## NiSi (nickel monosilicide) [Pmmn], (010) face, 11.4 Å film
r2SCAN meta-GGA results
workfunction: 5.00 eV
measured: NiSi (Pnma): work function 4.82 eV

## Cd5S2Se2Te [I-4m2]
AM05 results
calculated width of the largest electronic gap close to EF: 0.676 eV
calculated electronic gap between occupied and empty levels: 0.676 eV